First-principles data

Formula	Space group	Case	Theory	Remark	Result
Ga₂B₃N₅	Cm	+1.5% equibiaxial strain in (010)	GGA-PBEsol	-	electron effective mass 0.44 m_0
Ta₂IrGe₂	P4/mbm	-	BEEF-vdW	-	ΔH_f -0.15 eV/atom
Rh₅Co	P3̄m1	-	HSE	-	magnetization M 0.57 μ_B/atom
K₂HfRuO₆	Fm3̄m	-	GGA-PBEsol	-	N(E) within ~0.2 eV of E_F 0.487 states/eV per atom; spin polarisation near the Fermi level 5.28 %; maximum spin magnetic moment on a single atom 0.108 μ_B
NbW4Mo5	P4/mmm	-1% uniaxial strain along [001]	PET-MAD-S 1.6 (machine-learned potential)	-	strain energy E_s 1.389 meV per atom; uniaxial normal stress (compression negative) -2.709 GPa
Cr2GaC MAX phase	P63/mmc	-	HSE	-	atomic volume 10.7 A^3/atom
Li₂WF₆	P3̄1c	-	OFR2	doubtful: the average over energy may be far from the value at the Fermi level itself, and can even change the other way	N(E) within ~0.4 eV of E_F 0.911 states/eV per atom
MoTlF6	Fm-3m	-	GGA-PBEsol	-	magnetization M 0.12 μ_B/atom